First-principles data

PW91 predicts that La2MgZn (P4/mmm) (remark: doubtful: it includes the strain energy of another functional's geometry) has an E_mix (ref. LaZn and LaMg, both Pm-3m) of 27.77 meV atom⁻¹.

DFT-HSE06 predicts that a (010)-oriented surface of monoclinic NbVO5 (Cm) (5.5 Å film) has an IP of 7.64 eV.

DFT-r2SCAN predicts that a neutral La vacancy (VLa) in pyrochlore La2Ti2O7 (Fd-3m) (44-atom cell) has a max. displacement of host atoms of 0.259 Å.

PBE0 gives monoclinic Sc3In2GaN6 (P2/m) a computed band gap of 3.27 eV.

DFT-PBEsol gives SnSiO4 (P21/c) a heat of formation of -2.21 eV atom⁻¹.

DFT-r2SCAN gives a (111)-oriented surface of L12 Fe3Ga (6.3 Å film) (remark: doubtful: it includes the strain energy of another functional's geometry) a surface formation energy of 2.00 J/m².

WC gives a (001)-oriented surface of fcc Ni (6.9 Å film) an electronic DOS in a window of about ±0.2 eV centered on the Fermi energy of 1.775 states/eV per atom, a spin polarization near EF of -81.02 % and a maximum local spin moment of 0.734 μB.

DFT-PBEsol gives a (110)-oriented surface of tetragonal CsTlClI (P4mm) (3.5 Å film) a computed direct band gap of 3.029 eV.

DFT-PBE gives the (001) surface of rock-salt MgSe (Fm-3m) (10.9 Å film) a computed band gap of 2.02 eV. Experiment gives bulk MgSe (zincblende, F-43m) a band gap of 4.0 eV.

DFT-PBE gives a neutral O vacancy (next to 4 Mg and 2 Mn) in LiMg6MnO8 (P4/mmm) (32-atom cell) an electronic DOS in a window of about ±0.4 eV centered on the Fermi energy of 0.032 states/eV per atom, a spin polarization near EF of 62.74 %, a net μ_spin per cell of 8 μB and a maximum local spin moment of 4.011 μB.

rev-vdW-DF2 gives a two-dimensional (2D) nanosheet of monoclinic Sn4SSe2Te (Pm) (2 layers) (remark: doubtful) a cleaving energy of 0.44 J/m².

DFT-PBEsol predicts that wurtzite GaN has an a-axis length of 3.181 Å, a cell parameter along the c axis of 5.184 Å, a mass per unit volume of 6.120 g/cc, an average distance from each atom to its closest neighbor of 1.945 Å and a closest atom–atom distance of 1.945 Å. Experimentally, GaN (P63mc) has a = 3.189, c = 5.182 Å (hexagonal, 300 K) and a density of 6.15 g/cm³ (wurtzite).

MACE-MPA-0+D3(BJ) (machine-learned potential) predicts that rhombohedral MgZnHf2O6 (R3) has a heat of formation of -3.13 eV atom⁻¹.

DFT-r2SCAN predicts that monoclinic CSi4 (C2/m) has an electronic DOS in a window of about ±0.4 eV centered on the Fermi energy of 0.070 states/eV per atom.

DFT-r2SCAN predicts that the (100) surface of MnP (Pnma) (5.2 Å film) (remark: doubtful) has an electronic DOS in a window of about ±0.2 eV centered on the Fermi energy of 0.671 states/eV per atom.

MACE-MPA-0 (machine-learned potential) predicts that a (110)-oriented surface of GaSb-I (12.8 Å film) has a surface formation energy of 0.43 J/m².